Computed values

cerium uranium oxide CeU2O7 (Cm) | r²SCAN+U (remark: the magnetic order is undecided) | highest magnetic moment on any atom 0.89 Bohr magnetons | magnetic polarization J 0.19 T | energetic preference for ferromagnetism over the lowest-lying alternative ordering 0.0 meV per magnetic atom
thallium tin telluride Tl2SnTe2 (P1) | hybrid DFT (HSE06) | theoretical E_gap 0.74 eV
NaSbSe2 (P2/c) | r²SCAN+rVV10 | magnetization M 0.00 μB per atom
sodium metaborate (NaBO2) (P21/c) | DFT (r2SCAN) | density ρ 2.48 g/cc | energy relative to the most stable decomposition products 35 meV per atom; vs measured: NaBO2 (R-3c): density = 2464 kg/m³ (298 K)
lithium palladium silicide Li2PdSi (F-43m) | DFT (r2SCAN) | density ρ 4.78 g/cc | cohesive energy Ec 3.52 eV per atom | DOS at the Fermi level 0.32 per eV per atom
strontium beryllium phosphide SrBe2P2 (I4/mcm) | HSEsol | cell volume per atom 19.1 Å³/atom
iron molybdenum oxide FeMoO3 (Pnma) | r²SCAN+U | E_form -1.75 eV per atom
lutetium cobalt beryllium silicide LuCoBeSi (Cmcm) | DFT (r2SCAN) | magnetization M 0.00 μB per atom